Within DFT (PBEsol), CaFe2O4 (Cmcm, orthorhombic) (+2% uniaxial strain along [001]) is found to have a magnetization M of 1.07 Bohr magnetons per atom. Within DFT (r2SCAN), Sc5InN6 (P2/m, monoclinic) (+1% uniaxial strain along [010]) is found to have a lowest optical phonon frequency at Γ (imaginary shown as negative) of 125.4 cm^-1. Within SevenNet-0 (machine-learned potential), H2TaNbO6 (R32, rhombohedral) is found to have a lowest optical phonon frequency at Γ (imaginary shown as negative) of -1667 cm^-1. Within DFT (PBEsol), a sheet of PbO (remark: doubtful) is found to have an ionization potential (IP) of 4.75 eV.